[r²SCAN shifted to the HSE06 gap] CaMg2CrN4 (Pmn21, orthorhombic): refractive index at 589 nm (along a) = 2.63, refractive index at 589 nm (along b) = 2.59, refractive index at 589 nm (along c) = 2.59
[r²SCAN+rVV10 shifted to the HSE06 gap] Na2ReCl6 (R-3, rhombohedral): refractive index at 589 nm (across c) = 1.91, refractive index at 589 nm (along c) = 1.90
[r²SCAN+rVV10 shifted to the HSE06 gap] Ba6Bi2SbP (P21/c, monoclinic): refractive index at 589 nm (at 21° from a) = 3.93, refractive index at 589 nm (at 14° from c) = 4.01, refractive index at 589 nm (along b) = 4.21
[r²SCAN+rVV10 shifted to the HSE06 gap] C8H11N7O5 (P-1): refractive index at 589 nm (at 22° from a) = 1.50, refractive index at 589 nm (along c) = 1.90, refractive index at 589 nm (at 40° from b) = 1.96